Computed values

crystal; symmetry; case; functional; remark; substitution energy E_sub [eV]
MnRh₃Zr₄; P4/mmm, tetragonal; Hf_Zr center (8-fold site), substitution level 1/16; PBEsol; -; -0.17
Cu3In; I4/mmm; Pd substituting for Cu (site 2 of 2), 1 in 24; r2SCAN; -; -0.85
Ga₈Mg₂Ni; Cmmm, orthorhombic; Cd_Ga center (site 2 of 3), substitution level 1/24; PET-OMAD-S (machine-learned potential); -; 0.14
PtB; R-3m; Ga substituting for B, 1 in 14; HSE06; -; 0.83
Bi₂FeHf₃Zr₃; P31m, trigonal; Na_Zr center, substitution level 1/9; r2SCAN+SOC; doubtful: it includes the strain energy of another functional's geometry; 1.15
Zr3GeO8; I-42m; Pd substituting for Zr (4-fold site), 1 in 12; r2SCAN; -; 11.21
Mn₂O₈Sn₃; C2/m, monoclinic; N_O center (next to 3 Sn), substitution level 1/16; HSE06; doubtful: it includes the strain energy of another functional's geometry; 4.62
Ag2CdGeS4; Pmn21; Si substituting for Ge, 1 in 4; r2SCAN; -; -1.04
Cu₂GaInTe₄; I-42m, tetragonal; Ge_Ga center, substitution level 1/4; PET-MAD-S 1.6 (machine-learned potential); -; 1.29
C38-type AlGeMn; -; Cu_Mn center, substitution level 1/8; r2SCAN+rVV10; -; 0.87
Mg₂O₄Si; P-3m1, trigonal; Pd_Mg center (site 1 of 2), substitution level 1/8; r2SCAN; -; 5.99
Ag₂AlTe₄Zn; I-4, tetragonal; In_Al center, substitution level 1/4; PBEsol; -; 0.29
post-perovskite CaIrO₃; -; In_Ir center, substitution level 1/6; r2SCAN+rVV10; doubtful: it includes the strain energy of another functional's geometry; -1.55
CoGe₂Hf; P4/nmm, tetragonal; W_Hf center, substitution level 1/8; BLYP; -; 2.40
Al₄N₃P; Cmc2₁, orthorhombic; O_N center (site 1 of 2), substitution level 1/18; r2SCAN; -; -1.38
Ag₂Cu; P3m1, trigonal; Cd_Ag center (site 3 of 6), substitution level 1/24; LDA; doubtful: it includes the strain energy of another functional's geometry; -0.24
Ga₅P₄Sb; Cm, monoclinic; Cd_Ga center (site 3 of 5), substitution level 1/15; PET-MAD-S 1.6+D3(BJ) (machine-learned potential); -; 0.90
Ta₂Zr; P6₃/mmc, hexagonal; W_Ta center (6-fold site), substitution level 1/24; r2SCAN; -; -0.35
CoScSn₄; Fmmm, orthorhombic; Zn_Co center, substitution level 1/4; r2SCAN+rVV10; doubtful; 0.88
Nb3Rh; Pm-3n; Mn substituting for Nb, 1 in 24; r2SCAN; -; 0.41
Mn₂Ni₉Sb; P4/mmm, tetragonal; Sn_Sb center, substitution level 1/4; r2SCAN; doubtful; -0.05
SrLaIr; P3m1; Y substituting for La, 1 in 9; rVV10; doubtful: it includes the strain energy of another functional's geometry; 0.20
As₃Cs₂Mo₃; P-6m2, hexagonal; Si_As center (site 2 of 2), substitution level 1/12; r2SCAN; -; 1.43
t-LaNbO₄; -; Rh_Nb center, substitution level 1/8; HSE06; -; 9.78